| Compound | System | Functional | Remark | Result |
|---|---|---|---|---|
| low-cristobalite SiO2(101) carrying 4.9 single (Q³) SiOH groups per 100 Å² | reaction O-SiH2(NMe2)* + H2O → O-SiH2(OH)* + HNMe2 (co-reactant's ligand exchange; following O-H* + SiH2(NMe2)2 → O-SiH2(NMe2)* + HNMe2; the grafted Si is bonded to one O of the surface), calculated in a cell of 1.63 square nanometers | r²SCAN+rVV10 | - | ε_HOMO of the starting slab relative to the vacuum level -6.42 eV; slab LUMO energy relative to vacuum before the reaction step -1.11 eV; change in outward dipole moment per cell from the initial surface to the transition state 0.20 e Å |
| Ge(100)-(2×1), with one Br on each dimer atom | etch step Br2(g) → Br (on a further Ge) + Br (on the site's neighbour Ge and the site's own Ge), with the surface's Ge-Ge (the named bond) parted (the first reaction of Br2 near the Ge-Ge back bond of (*Ge)2(*GeBr)GeBr), 1.28 nm² cell | r²SCAN+rVV10 | its k-points omit Γ, so the gap may be too wide | position of the slab's highest filled level prior to reaction, with the vacuum level set to zero -6.04 eV; lowest unoccupied level of the slab relative to the vacuum level before reaction -4.78 eV |
| β-Si3N4(0001) with 6.0 NH2 and 6.0 NH per nm² | reaction N-H* + Al(iBu)3 → N-Al(iBu)2* + isobutane (first ligand exchange), 1.50 nm² cell | r²SCAN+rVV10 | - | position of the slab's highest filled level on the vacuum scale following the reaction and release of any volatile product -4.44 eV; vacuum-referenced LUMO level of the slab after the step and desorption of any gaseous product -0.89 eV; post-step minus pre-step surface dipole moment per cell (outward positive, any released gas excluded) -0.16 e Å |